Simulation summary

According to DFT-HSE06, Sr2Sn (Pnma) has a heat of formation of -0.7 eV per atom.